First-principles data

Within r²SCAN, ullmannite-type BiIrSe is found to have a field gradient Vzz (Bi) of 97.7 ×10²¹ V/m², a field gradient's asymmetry (Bi) of 0.00, a quadrupole coupling size (Bi) of 997 MHz, a highest NQR line (Bi) of 166 MHz, a field gradient Vzz (Se) of -1.34 ×10²¹ V/m² and a field gradient's asymmetry (Se) of 0.00.
ScIrAl2 (space group Cmcm) was studied in r²SCAN, where its elastic constant (C44) equals 62.3 GPa, its elastic constant (C55) equals 92.8 GPa and its elastic constant (C66) equals 38.4 GPa.